MACE-MPA-0 (machine-learned potential) predicts that Zr6Ni2LiCu3Al6 (P-6) has a transverse acoustic velocity v_T in polycrystalline form of 3.037 km s⁻¹ and a Debye temperature from elastic constants of 396.6 K.

PET-OMAD-S (machine-learned potential) predicts that ordered Zr2Se0.75S0.25 (Imm2) has a transverse acoustic velocity v_T in polycrystalline form of 2.736 km s⁻¹ and a Debye temperature from elastic constants of 330.9 K.

PET-MAD-S 1.6 (machine-learned potential) gives ZrNb2V3Ir2 (C2) a transverse acoustic velocity v_T in polycrystalline form of 2.805 km s⁻¹ and a Debye temperature from elastic constants of 371.6 K.

MACE-MPA-0 (machine-learned potential) predicts that TaMoRuCoRh4 (Amm2) has a transverse acoustic velocity v_T in polycrystalline form of 3.252 km s⁻¹ and a Debye temperature from elastic constants of 446.9 K.

r2SCAN gives InPd4BiSb2 (Imm2) a transverse acoustic velocity v_T in polycrystalline form of 1.661 km s⁻¹ and a Debye temperature from elastic constants of 202.8 K.

PET-OMat-S (machine-learned potential) gives Co2Rh3NiAl6 (Immm) a transverse acoustic velocity v_T in polycrystalline form of 2.819 km s⁻¹ and a Debye temperature from elastic constants of 404.5 K.

LDA gives NaCuZnSnS4 (I-4) a transverse acoustic velocity v_T in polycrystalline form of 2.123 km s⁻¹ and a Debye temperature from elastic constants of 257.7 K.

PBEsol predicts that Al2PAs (I-42d) has a transverse acoustic velocity v_T in polycrystalline form of 3.721 km s⁻¹ and a Debye temperature from elastic constants of 442.8 K.

PET-OMat-S (machine-learned potential) gives TaMoW2B2 (Cmmm) a transverse acoustic velocity v_T in polycrystalline form of 3.268 km s⁻¹ and a Debye temperature from elastic constants of 463.5 K.

PET-OMat-S (machine-learned potential) predicts that ordered MgPd5Al1.5Ga0.5 (Amm2) has a transverse acoustic velocity v_T in polycrystalline form of 2.408 km s⁻¹ and a Debye temperature from elastic constants of 324.9 K.

SevenNet-0 (machine-learned potential) predicts that ordered CdSnAs1.5P0.5 (Fmm2) has a transverse acoustic velocity v_T in polycrystalline form of 1.652 km s⁻¹ and a Debye temperature from elastic constants of 181.4 K.

PBEsol gives Mg5CdSSe5 (P31m) a transverse acoustic velocity v_T in polycrystalline form of 2.057 km s⁻¹ and a Debye temperature from elastic constants of 233.3 K.